Simulation summary

sapphire (alumina), Co interstitial (Co_i), charge +1, spin 1, about S6 symmetry, nucleus: Al with 6 O at 1.84 to 2.01 Å and 1 Co at 2.18 Å, 2.18 Å from the atom with the most spin, mean of 2 alike / HSE06 (remark: the isotropic part lacks core polarization) / isotropic ²⁷Al hyperfine coupling a: -17.9 MHz / axial ²⁷Al hyperfine coupling b (A∥ = a + 2b): 0.94 MHz
wurtzite AlN (P63mc), B on Al's site next to Ca on Al's site, charge +1, spin 1, about C1 symmetry, nucleus: Al with 4 N at 1.83 to 1.91 Å, 1.91 Å from the atom with the most spin / HSE06 (remark: the isotropic part lacks core polarization) / isotropic ²⁷Al hyperfine coupling a: -12.9 MHz / axial ²⁷Al hyperfine coupling b (A∥ = a + 2b): 0.72 MHz
β-silicon nitride, Al-on-Si substitution paired with an Al-on-Si substitution (AlSi–AlSi), charge -1, spin 1/2, about Cs symmetry, nucleus: Al with 4 N at 1.81 to 1.87 Å, part of the defect, 1.87 Å from the atom with the most spin, mean of 2 alike / HSE06 (remark: the isotropic part lacks core polarization) / isotropic ²⁷Al hyperfine coupling a: -23.5 MHz / axial ²⁷Al hyperfine coupling b (A∥ = a + 2b): 0.49 MHz
low quartz (silica), Al-on-Si substitution paired with a Ga-on-Si substitution (AlSi–GaSi), charge -1, spin 1/2, about C1 symmetry, nucleus: Al with 4 O at 1.70 to 1.82 Å, part of the defect, 1.82 Å from the atom with the most spin / PBEsol on HSE06 geometries (remark: the isotropic part lacks core polarization) / isotropic ²⁷Al hyperfine coupling a: -25.9 MHz / axial ²⁷Al hyperfine coupling b (A∥ = a + 2b): 0.88 MHz
m-hafnium oxide, Al-on-Hf substitution paired with the Cu interstitial (Al_Hf–Cu_i), charge +1, spin 1/2, about C1 symmetry, nucleus: Al with 5 O at 1.79 to 2.13 Å and 1 Cu at 2.49 Å, part of the defect, 2.49 Å from the atom with the most spin / HSE06 (remark: the isotropic part lacks core polarization) / isotropic ²⁷Al hyperfine coupling a: -5.64 MHz / axial ²⁷Al hyperfine coupling b (A∥ = a + 2b): 0.75 MHz
HZO (Pc, no. 7), Al-on-Hf substitution paired with a F-on-O substitution (AlHf–FO), polar orthorhombic phase, Hf and Zr in alternate (001) planes, charge +1, spin 1/2, on the O site with 2 Hf and 1 Zr at a mean 2.11 Å, about C1 symmetry, nucleus: Al with 5 O at 1.84 to 1.96 Å, part of the defect, 1.96 Å from the atom with the most spin / HSE06 (remark: a lower, rearranged state exists; the isotropic part lacks core polarization) / isotropic ²⁷Al hyperfine coupling a: -24.4 MHz / axial ²⁷Al hyperfine coupling b (A∥ = a + 2b): 0.93 MHz